Sc4Ru3Ga (Im-3m), (100) surface by r2SCAN meta-GGA => r2SCAN energy change on adsorption of CH4 without dissociation -0.14 eV
Li4RhIrPd8Ag6In12 (F-43m), (110) surface by r2SCAN meta-GGA => r2SCAN energy change on adsorption of CH4 without dissociation -0.13 eV
TiSi15C16(10-10) (P3m1) by r2SCAN meta-GGA => r2SCAN energy change on adsorption of CH4 without dissociation -0.48 eV
BeEu2Si3(10-14) (P63/mmc) by r2SCAN meta-GGA => r2SCAN energy change on adsorption of CH4 without dissociation -0.19 eV